Calculated properties

Within DFT-PBEsol, H2Rb2Te (C2/c) (+1.6% biaxial strain in the (100) plane, other dimensions held) (remark: without LO-TO splitting) is found to have a top zone-centre optical mode of 4059 cm^-1.

HgRb2Se4Si (I-42m) (on the lattice of K2HgSiSe4) was studied in PET-OMat-S (machine-learned potential) (remark: without LO-TO splitting), where its top zone-centre optical mode equals 387 cm^-1.

Within DFT-PBEsol, GeHfO8Si2 (Cmmm) (remark: without LO-TO splitting) is found to have a top zone-centre optical mode of 882 cm^-1.

Ba3SnTi2O9 (P-3m1) was studied in SevenNet-0 (machine-learned potential) (remark: without LO-TO splitting), where its top zone-centre optical mode equals 715 cm^-1.